DFT results

Y5P4S, (100) film, about 9 Å thick ({310} on the underlying cubic axes), with Sc for the outermost Y by HSE → calculated band gap 0.00 eV
Cd3O2Cl2 [P21/c] by LDA → calculated band gap 1.11 eV
YP5 (yttrium phosphide) [P21/m] by r²SCAN → calculated band gap 0.33 eV
I1 Si2 Te2 [P-1], free-standing 2D crystal, 4 layers by SCAN → calculated band gap 1.66 eV
intermetallic CrPd8 [I4/mmm] by r²SCAN → calculated band gap 0.00 eV
CrB-type YSi [Cmcm], (001) surface, 22.8 Å film by r2SCAN+D3(BJ)-ATM → calculated band gap 0.00 eV [measured: bulk YSi (Cmcm): band gap = 0 eV (metallic, no gap)]
intermetallic Y3ScIn4, (110)-cut slab, about 10 Å thick, with Ga for the outermost In by GAM → calculated band gap 0.00 eV
MgZnC2N4 [I212121] by HSE → calculated band gap 5.06 eV